DFT results

According to r²SCAN, W5Al in C2/m has a mean bond length between the Al site and its 8 nearest neighbours of 2.771 Å. According to r²SCAN, Ta2AlYO8 in P2 has a mean bond length between the Al site and its 8 nearest neighbours of 2.289 Å.